Computed values

## OH-terminated SiO2(101) (α-cristobalite, single silanols, 4.9 OH nm⁻²), etch step (*O)3Sn(OH) + HCl(g) → (*O)3SnCl + H2O(g) (HCl replacing OH; Sn in place of the reacting Si atom), simulation box with 1.63 nm² in-plane area
HSE06-D3(BJ)//r2SCAN+rVV10 results
remark: r2SCAN+rVV10 missed its lab check on barriers; a higher saddle may lie on the way; the saddle covers only a later part of the step; the saddle covers only part of the step
reverse barrier (from the adsorbed products): 0.24 eV

## thermal ALD of iridium on the Ir(211) surface by sequential pulsing of (methylcyclopentadienyl)(1,5-cyclooctadiene)iridium(I) and O2, doses: 10 Pa for 2 s then 100 Pa for 10 s, with 5 s purges, cod: 1,5-cyclooctadiene
a mean-field microkinetic model on RPBE//rev-vdW-DF2 (worse than guessing on published processes) results
remark: this model missed its lab check; every site acts as a step edge in the model; the precursor already loosens a ligand as it lands; the model has no sink for the precursor's carbon, so any that stays limits growth; etching; that may be false, as this functional puts deposition too far uphill; etching may be this functional's error
net Ir growth per cycle (300 °C): -4600 atoms/nm²
net Ir growth per cycle (400 °C): -23000 atoms/nm²

## elementary step SiH3N(CH3)2* + * → N(CH3)2* + SiH3* on Si-terminated Mo5Si3(110)
harmonic transition-state theory on RPBE//rev-vdW-DF2 results
remark: further bonds break past the saddle
log10 of the forward rate constant in s⁻¹ (200 °C): 4.7
log10 of the forward rate constant in s⁻¹ (300 °C): 5.9
log10 of the forward rate constant in s⁻¹ (400 °C): 6.7
log10 of the backward rate constant in s⁻¹ (300 °C, per site at unit coverages): 1.8
log10 of the reaction probability per collision from the gas (300 °C): -7.2

## amorphous In-Ga-Zn-O (In:Ga:Zn = 3:1:2), O atom (bonded to 2 In and 2 Zn at 1.93 to 2.32 Å), quenched structure 5, no defects
r²SCAN results
remark: such values missed their lab check; a learned potential made the glass; the sign means little, as η is near 1
quadrupole coupling C_Q of ¹⁷O: 2.65 MHz
field-gradient asymmetry η: 0.97

## amorphous In-Ga-Zn-O (In:Ga:Zn = 1:2:1), Ga atom (bonded to 5 O; 2.43 Å from the defect) at interstitial H (charge +1; as a hydroxyl; nearest metals Ga at 2.4 Å, Ga at 2.4 Å, Zn at 2.4 Å, Ga at 2.7 Å and Zn at 2.8 Å)
LAK on r2SCAN geometries results
remark: such values missed their lab check; a learned potential made the glass
quadrupole coupling C_Q of ⁷¹Ga: 14.2 MHz

## C2H6/a-Si3N4 (4.3 NH2 nm⁻², 4.3 NH nm⁻²), adsorbed as the whole molecule, 0.86 per square nanometre
r2SCAN+rVV10 results
remark: one small patch, and a learned potential made the glass; the surface is metastable, as it has a lower form
deformation energy of the surface: 0.01 eV
deformation energy of the adsorbate: 0.01 eV
interaction energy of the deformed adsorbate and surface: -0.33 eV
nonlocal dispersion term of the adsorption energy: -0.21 eV

## Si(100)-(2×1) with every dimer capped by one OH and one H, the OH groups aligned on one side of the row, O atom (bonded to 2 Si of the surface) of reacted RuO4 (split into O2Ru (on Si) and 2 × O (on Si)), areal coverage of 0.85 per square nanometer
r2SCAN on r2SCAN+rVV10 geometries results
remark: other products may be lower
Bader charge of O (ground state): -1.64 e
Bader charge of O (with the core hole, counting its charge): -0.98 e
adsorbate's gain of Bader electrons with the core hole (which overstates the charge transfer): 0.38

## surface reaction CH3_ads → CH2_ads + H_ads on single-crystal Ni(111)
r2SCAN+rVV10//rev-vdW-DF2 results
remark: not checked against measurements
reaction energy (each species adsorbed separately): 0.12 eV

## pristine wurtzite ZnO(10-10), surface Zn atom (bonded to 2 O, and to 2 Cl of the adsorbate; 1.4 Å above the adsorbate-free surface's top heavy atom) beside the adsorbed product of the step HfCl3* → HfCl2* + Cl* (earlier: HfCl4 dissociates at its bond to Cl), areal coverage of 0.75 per square nanometer
HSE06 ΔSCF on r2SCAN+rVV10 geometries results
remark: its lab check passed, but had no case like this; its calibration, in a metal, may not carry over; the product may have lower forms
core-level Zn 2p3/2 binding energy (from the vacuum level of the adsorbate-free surface, calibrated to one measured line): 1027.60 eV

## InGaZnO4 quenched into the amorphous state at 270 K ps⁻¹, O atom (bonded to 1 In, 2 Ga and 1 Zn at 1.89 to 2.27 Å), quenched structure 6, no defects
r²SCAN results
remark: such values missed their lab check; a learned potential made the glass
quadrupole coupling C_Q of ¹⁷O: 1.79 MHz
field-gradient asymmetry η: 0.69

## non-crystalline HfF4, reaction Hf(HCOO)3* + F* + HCOOH(g) → Hf(HCOO)4* + HF(g) at a top Hf atom (originally bonded to 6 F), periodic surface cell, 1.39 nm² in area
HSE06-D3(BJ)//r2SCAN+rVV10 results
remark: not checked against measurements; one site of one small amorphous model
reaction energy of the ligand's uptake: 0.09 eV

## the reaction Ti(C6H6)(NH2)* → Ti(NH2)* + C6H6* on N/Ti-terminated TiN(100)
harmonic transition-state theory on r2SCAN+rVV10//rev-vdW-DF2 results
remark: the same calculation in rev-vdW-DF2 missed its lab check on barriers
log10 of the forward rate constant in s⁻¹ (200 °C): -5.5
log10 of the forward rate constant in s⁻¹ (300 °C): -2.1
log10 of the forward rate constant in s⁻¹ (400 °C): 0.3
log10 of the backward rate constant in s⁻¹ (300 °C, per site at unit coverages): 11.9

## gold interstitial in amorphous Ni50Zr50, relaxed from the largest voids, site-averaged
r²SCAN results
remark: not checked against measurements; a learned potential made the glass
solution energy (against bulk Au): -0.63 eV

## CH3CHO on Ru(0001)
detailed balance with unit sticking on rev-vdW-DF2 results
remark: this method missed its lab check on binding energies
log10 of the desorption rate constant in s⁻¹ (200 °C): 5.4
log10 of the desorption rate constant in s⁻¹ (300 °C): 7.5
log10 of the desorption rate constant in s⁻¹ (400 °C): 9.0

## surface reaction C2H2_ads → CHC_ads + H_ads on single-crystal Mo(111)
rev-vdW-DF2 results
remark: not checked against measurements
reaction energy (each species adsorbed separately): -0.32 eV

## gas-phase dissociative electron attachment e⁻ + AlCl2(SMe) → AlCl2⁻ + SMe
ωB97M-V//ωB97X-D3(BJ) results
remark: not checked against measurements
thermochemical threshold energy at 0 K: 1.40 eV

## α-Al2O3 (R-3c), Ag on Al's site
HSE06 results
remark: less sure for a partly filled d or f shell; the host's gap may be too narrow
transition level above valence band (+2/+1): 0.80 eV
transition level below conduction band (+2/+1): 7.31 eV
transition level above valence band (+1/0): 1.38 eV
transition level below conduction band (+1/0): 6.73 eV
transition level above valence band (0/-1): 2.90 eV
transition level below conduction band (0/-1): 5.21 eV

## tetragonal (P42/nmc) Hf0.5Zr0.5O2 with Y on 6.25% of the cation sites and compensating vacancies on 1.56% of the O sites, clamped to the polar phase's (111) plane at -2% biaxial strain, in its own lowest orientation, one quasi-random Hf15Zr15Y2O63 cell
HSE06 on r2SCAN+rVV10 geometries results
remark: not checked against measurements; the tetragonal cell is distorted, and is tetragonal only on average
computed band gap (counting any defect levels): 5.8 eV

## gas-phase reaction Cd(NEt2)2 → CdH(NEt2) + EtN=CHMe
ωB97M(2)//PBE0-D3(BJ) results
remark: not checked against measurements
reaction enthalpy at 298 K: 58.3 kJ/mol

## Ge–Si bond cleavage in Ge(GeH3)2(OH)-SiH3 (a cluster model of SiGe) by OH⁻ in aqueous solution, 3 additional explicit water molecules, 1 M etchant, associative mechanism
ωB97M-V/C-PCM//B3LYP-D4 results
remark: this method missed its lab check; ωB97M-V's barriers for Ge and SiGe are far above those from measured etch rates
Gibbs energy barrier at 25 °C (largest rise from the reactants or any minimum reached first): 84.8 kJ/mol
log10 of the Eyring rate per bond in s⁻¹ (25 °C, 1 mol/L of etchant): -2.1

## SiBr adsorbate on the Si termination of TiSi(210) (axis convention b < c < a)
rev-vdW-DF2 results
remark: some starts fell apart, so it may be short-lived
shortest bond from adsorbate Si to surface Si: 2.39 Å
shortest bond from adsorbate Si to surface Ti: 2.58 Å
shortest bond from adsorbate Br to surface Ti: 2.59 Å
Si-Br bond length within the adsorbate: 2.43 Å

## polar orthorhombic Pca2₁ Hf0.5Zr0.5O2 with La on an Hf site paired with a vacant O site at the 180° domain wall on (100), tetragonal mode changes sign, polar-layer registry maintained, [001] cation ordering in alternating layers, defect charge +1, coordinates (0, 0, 0) and (-0.25, -0.25, -0.25) referred to the paraelectric parent cell, 3-fold coordinated oxygen position, one complex in 51 Å² of wall
r2SCAN+rVV10 results
remark: not checked against measurements; the defect changes its form as the wall passes; uncorrected for its images' field, which can attract the wall
size of its energy difference between the two domains: 1.587 eV

## N on As's site in free-standing monolayer arsenene (buckled honeycomb)
r2SCAN+rVV10 results
remark: not checked against measurements
formation energy when neutral (from N2 gas and solid As): 1.73 eV
formation energy when neutral (with As from the monolayer itself and the rest from the elements): 1.82 eV

## gas-phase dissociative electron attachment e⁻ + Zn(allyl)Cl → Zn(allyl) + Cl⁻
B2GP-PLYP-D3(BJ)//ωB97X-D3(BJ) results
remark: not checked against measurements
thermochemical threshold energy at 0 K: 0.98 eV

## amorphous HfO2 surface with OH at an areal density of 6.7 nm⁻², C atom (bonded to H, C and N; 1.1 Å below the adsorbate-free surface's top heavy atom) of intact adsorbed imidazole, areal coverage of 0.84 per square nanometer
PBEsol ΔSCF on r2SCAN+rVV10 geometries results
remark: its lab check passed, but had no case like this; one small patch, and a learned potential made the glass
core-level C 1s binding energy (from the vacuum level of the adsorbate-free surface, calibrated to one measured line): 290.13 eV

## gas-phase reaction Ir(allyl)(CO)3 → Ir(allyl)(CO)2 + CO
a collision-limit estimate on r2SCAN-D4//PBE0-D3(BJ) results
remark: not checked against measurements
log10 of an upper bound on the high-pressure rate constant in s⁻¹ (200 °C): 7.7
log10 of an upper bound on the high-pressure rate constant in s⁻¹ (300 °C): 9.4
log10 of an upper bound on the high-pressure rate constant in s⁻¹ (400 °C): 10.7

## N3≡Ga• dangling bond near the SiO2/GaN(1-100) interface, 0.7 Å into the GaN from interface 2, Fermi level at the VBM of GaN, against H2 molecules
HSE06 results
remark: one site in one model; not checked against measurements
formation energy from the H-passivated site (charge +1): -1.89 eV
formation energy from the H-passivated site (charge 0): 1.01 eV
formation energy from the H-passivated site (charge -1): 4.80 eV

## BH3 adsorbed on the clean W(110) surface, adsorbed as the whole molecule, 0.88 per square nanometre
r2SCAN+rVV10 results
remark: this method missed its lab check; counts from the monomer, though the vapour can be largely dimers
adsorption energy (negative if bound): -3.44 eV

## Ge-alloyed polar Pca2₁ Hf0.5Zr0.5O2 with Ge on 6.25% of cation sites, polar-phase (111) in-plane lattice, ε∥ = -2%, this phase in its lowest-energy epitaxial orientation, single quasirandom Hf15Zr15Ge2O64 supercell
HSE06 on r2SCAN+rVV10 geometries results
remark: not checked against measurements
energy relative to the polar Pca21 film: 0.0 meV per formula unit

## interstitial Cl in amorphous In-Ga-Zn oxide (In:Ga:Zn = 2:1:1), at a site where it rests at charge -1 as a chloride ion, with Cl bonded to Zn at 2.33 Å, Zn at 2.60 Å, Fermi level at the conduction band minimum, against ½Cl2
HISS results
remark: a learned potential made the glass; not checked against measurements; one site in one model
formation energy (charge -1): -1.68 eV

## HZO (HfZrO4) (Pc, no. 7), native O interstitial complexed with a native O interstitial, polar orthorhombic phase, Hf and Zr in alternate (001) planes, charge -1, spin 1/2, about C1 symmetry, nucleus: Hf with 7 O at 2.06 to 2.24 Å, 2.06 Å from the atom with the most spin
r2SCAN on HSE06 geometries results
remark: this charge is never the stable one
net spin on the atom (in its Voronoi cell): -0.009 electrons

## SiClF on Ni-terminated δ-Ni2Si(100), axes b < a < c
rev-vdW-DF2 results
shortest bond from adsorbate Si to surface Ni: 2.18 Å
shortest bond from adsorbate Si to surface Si: 2.92 Å
shortest bond from adsorbate Cl to surface Ni: 2.33 Å
F-Si bond length within the adsorbate: 1.62 Å
Si-Cl bond length within the adsorbate: 2.19 Å